Simulation summary

Calculations on Au substituting for Sb in rhombohedral Sb in R-3m (1.85% Au) with optB88-vdW yield a D(E) averaged from about 0.4 eV below to about 0.4 eV above E_F of 0.252 states/eV per atom. With DFT (PBEsol), we obtain for a neutral Sc vacancy (4-fold site) in monoclinic S2 Sb1 Sc4 in P21/m, no. 11 (28-atom supercell) (remark: doubtful: it relaxed to a cell whose proportions differ from the given one's by over 8%) a D(E) averaged from about 0.4 eV below to about 0.4 eV above E_F of 0.608 states/eV per atom. Calculations on Mo on the Ti site in monoclinic C6 Ti2 V3 Zr1 in C2/m, no. 12 (substituted fraction x = 1/4) with r2SCAN meta-GGA yield a D(E) averaged from about 0.4 eV below to about 0.4 eV above E_F of 0.413 states/eV per atom. With HISS, we obtain for a neutral As-on-Te antisite in YAsTe in P4/nmm (48-atom cell) (remark: doubtful: the cells may differ in a second way, such as a distortion that only some of them made, so their differences needn't come from the stated change) a D(E) averaged from about 0.4 eV below to about 0.4 eV above E_F of 0.185 states/eV per atom. Calculations on Li substituting for Mg (14-fold site) in BaMg6Sn2 in P4/mmm (1 in 24) with DFT (PBEsol) yield a D(E) averaged from about 0.4 eV below to about 0.4 eV above E_F of 0.348 states/eV per atom. With r2SCAN meta-GGA, we obtain for Cd on the Co site in C15 TiCo2 (substituted fraction x = 1/16) a D(E) averaged from about 0.4 eV below to about 0.4 eV above E_F of 1.062 states/eV per atom and a spin polarization ratio near the Fermi energy of -32.30 %. Calculations on Bi on the W site in delta-WN in P-6m2, no. 187 (substituted fraction x = 1/18) with AM05 yield a D(E) averaged from about 0.4 eV below to about 0.4 eV above E_F of 0.393 states/eV per atom. Calculations on Al on the Ge site in cubic Ge6 Rh7 Sc4 in Im-3m, no. 229 (substituted fraction x = 1/12) with HSE06 hybrid DFT yield a D(E) averaged from about 0.4 eV below to about 0.4 eV above E_F of 0.338 states/eV per atom. Calculations on monoclinic Nb1 S5 V1 in P21/m, no. 11 with vdW-DF2 yield a D(E) averaged from about 0.4 eV below to about 0.4 eV above E_F of 0.423 states/eV per atom. With DFT (PBEsol), we obtain for neutral interstitial Au in trigonal Au3 Ca2 Zn6 in P31m, no. 157 (33-atom supercell) a D(E) averaged from about 0.4 eV below to about 0.4 eV above E_F of 0.383 states/eV per atom. Calculations on Sc4Ge3 in I-43d with r2SCAN meta-GGA yield a D(E) averaged from about 0.4 eV below to about 0.4 eV above E_F of 0.485 states/eV per atom. With TM, we obtain for a neutral S-on-Pt antisite (site 1 of 5) in trigonal Pt5 S5 Se4 Te1 in P3m1, no. 156 (45-atom supercell) a D(E) averaged from about 0.4 eV below to about 0.4 eV above E_F of 0.234 states/eV per atom.